HSE06 ΔSCF on r2SCAN+rVV10 geometries gives an O atom (in C2H5OSb; bonded to C and Sb) of the adsorbed product of the step O-H* + O-Sb(OEt)2* → (O)2Sb(OEt)* + EtOH (earlier: Sb(OEt)3 binds at O-H and loses OEt as EtOH) on amorphous SiO2 with 4.1 OH groups/nm² (surface coverage 0.69 nm⁻²) (remark: not checked against measurements; one small patch, and a learned potential made the glass; the surface is metastable, as it has a lower form; the product may have lower forms; less sure, as electrons probably drifted into a level that the hole pulls down) a core-level O 1s binding-energy shift (relative to O bonded to C and Sb in gaseous Sb(OEt)3) of 0.07 eV.
r2SCAN ΔSCF predicts that an O atom (neighbours Zn at 1.91 Å (which has 4 O), Zn at 2.04 Å (5 O), In at 2.11 Å (5 O), In at 2.24 Å (6 O)) in amorphous indium gallium zinc oxide with an atomic ratio of In:Ga:Zn = 3:1:1 (defect-free quenched configuration #8) (remark: not checked against measurements; a learned potential made the glass) has a ΔBE(O 1s) relative to the O mean in the defect-free film of -0.32 eV.
HSE06 ΔSCF on r2SCAN geometries gives an O atom (neighbours Ga at 1.84 Å (which has 4 O), In at 2.17 Å (5 O), In at 2.45 Å (5 O), In at 2.47 Å (6 O); 2.49 Å from the defect) at an O vacancy holding two H (charge 0; as two H on metals; the missing O was bonded to 1 In and 2 Ga; nearest metals Ga at 1.8 Å, In at 2.2 Å, Ga at 2.4 Å, Ga at 3.4 Å and Ga at 3.8 Å) in amorphous indium gallium zinc oxide with an atomic ratio of In:Ga:Zn = 2:3:1 (remark: not checked against measurements; a learned potential made the glass) a ΔBE(O 1s) relative to the O mean in the defect-free film of -0.44 eV.
HSE06 ΔSCF on r2SCAN geometries gives an O atom (neighbours Ga at 1.82 Å (which has 4 O), Ga at 1.85 Å (4 O), Zn at 2.16 Å (3 O); 2.55 Å from the defect) at an O vacancy holding one H (charge -1; as H on metal; the missing O was bonded to 4 Zn; nearest metals Zn at 1.6 Å, Zn at 1.8 Å, Zn at 1.8 Å, Zn at 2.3 Å and Zn at 3.1 Å) in amorphous In-Ga-Zn oxide (In:Ga:Zn = 1:3:6) (remark: not checked against measurements; a learned potential made the glass; metals trap two of the electrons, and in HSE06 such forms are almost never as stable as charge +1; without the cell's charged background, about 0.2 eV higher per unit of positive charge) a ΔBE(O 1s) relative to the O mean in the defect-free film of 0.08 eV.
HSE06 ΔSCF predicts that an O atom (bonded to 2 Si at 1.62 to 1.66 Å with an angle of 136°; 3.6 Å from the defect's centre; 0.5 Å into the amorphous SiO2 from the interface) at a Si dangling bond (backed by three Si, a centre of the Pb family) (charge 0; spin moment 1 μB; 1.1 Å into the Si from the interface) in a stack of SiO2 film on the Si(111) substrate (remark: atoms' shifts narrowly missed their lab check; one small model of the interface; the mean of any spin-split line) has a ΔEB(O 1s) referenced to the average line position inside the a-SiO2 layer without the defect of -1.09 eV.
HSE06 ΔSCF predicts that an O atom (bonded to 2 Si at 1.62 to 1.68 Å with an angle of 124°; 2.6 Å from the defect's centre; 1.5 Å into the amorphous SiO2 from the interface) at an O vacancy (charge 0; 1.8 Å into the amorphous SiO2 from the interface) in a stack of SiO2 on Si0.75Ge0.25(001) strained to Si (remark: atoms' shifts narrowly missed their lab check; one small model of the interface; the alloy is an ordered stand-in) has a ΔEB(O 1s) referenced to the average line position inside the a-SiO2 layer without the defect of -1.15 eV.
r2SCAN ΔSCF on HSE06 geometries predicts that an O atom (bonded to 1 Al at 1.78 Å, 1 Ga at 1.87 Å and 1 In at 2.35 Å; bonded to the added Al; 3.9 Å into the amorphous InGa3Zn2O8 from the interface) at Al on Ga's site (charge 0; 2.1 Å into the amorphous InGa3Zn2O8 from the interface) in a stack of a-Al2O3 on a-InGa3Zn2O8 (remark: atoms' shifts narrowly missed their lab check; one small model of the interface) has a ΔEB(O 1s) referenced to the average line position inside the a-InGa3Zn2O8 layer without the defect of -0.17 eV.
PBEsol ΔSCF on r2SCAN+rVV10 geometries gives a surface O atom (bonded to O and 5 La; 3.5 Å below the adsorbate-free surface's top heavy atom) beside reacted ClF3 (split into ClF2 (on La) and F (on La)) on hydroxylated hexagonal La2O3(0001) (10.0 OH/nm²) (surface coverage 0.83 nm⁻²) (remark: its lab check passed, but had no case like this; one of several forms of this termination; the surface is metastable, as it has a lower form; the substrate's O line converged slowly; other products may be lower; a little less sure, as it converged slowly) an O 1s relative binding energy (substrate line set to zero) of 2.97 eV.
r2SCAN ΔSCF on r2SCAN+rVV10 geometries gives an O atom (bonded to C, and to Hf of the surface) of intact adsorbed acetone on fluorinated (-111) surface of monoclinic HfO2 with 18.3 F atoms per nm² (surface coverage 0.76 nm⁻²) (remark: not checked against measurements; the surface is metastable, as it has a lower form; a bond of the surface opens) a core-level O 1s binding-energy shift (relative to O bonded to C in gaseous acetone) of 1.64 eV, an initial-state part of the O 1s shift (relative to O bonded to C in gaseous acetone) of 3.16 eV and a final-state (screening) part of the O 1s shift (relative to O bonded to C in gaseous acetone) of -1.52 eV.
LAK ΔSCF on r2SCAN geometries gives an O atom (neighbours Zn at 1.95 Å (which has 4 O), In at 2.06 Å (5 O), In at 2.11 Å (6 O), Zn at 2.25 Å (4 O); 2.61 Å from the defect) at an O vacancy with one H 2.1 Å away (charge -1; as H on metal; the missing O was bonded to 2 In and 2 Zn; the metals nearest to the vacant site are Zn at 1.7 Å, In at 2.0 Å, Zn at 2.3 Å, In at 2.6 Å and Zn at 2.6 Å) in amorphous In-Zn oxide (In:Zn = 1:3) (remark: not checked against measurements; a learned potential made the glass; it may ionize in a larger cell; metals trap two of the electrons, and in HSE06 such forms are almost never as stable as charge +1; without the cell's charged background, about 0.2 eV higher per unit of positive charge) a ΔBE(O 1s) relative to the O mean in the defect-free film of -0.06 eV.
HSE06 ΔSCF gives an O atom (bonded to 3 Si at 1.72 to 1.84 Å; 4.8 Å from the defect's centre; 5.9 Å into the amorphous SiO2 from the other interface) at an O vacancy (charge +2; 4.6 Å into the amorphous SiO2 from the interface) in a stack of SiO2/4H-SiC(1-100) interface (remark: atoms' shifts narrowly missed their lab check; one small model of the interface; atoms move off their sites; not converged with the cell's size) a XPS binding-energy shift of O 1s from the same atom's defect-free value of 2.98 eV.
r2SCAN ΔSCF on HSE06 geometries gives an O atom (bonded to 1 Zn at 1.88 Å, 1 Ga at 1.92 Å and 1 In at 2.05 Å; 1.7 Å from the defect's centre; 5.9 Å into the amorphous In3GaZn2O8 from the interface) at an O vacancy (charge +2; 6.8 Å into the amorphous In3GaZn2O8 from the interface) in a stack of a-Al2O3 on a-In3GaZn2O8 (remark: atoms' shifts narrowly missed their lab check; one small model of the interface; includes a wider rearrangement of the stack; an unsure alignment) a ΔEB(O 1s) referenced to the average line position inside the a-In3GaZn2O8 layer without the defect of 0.24 eV.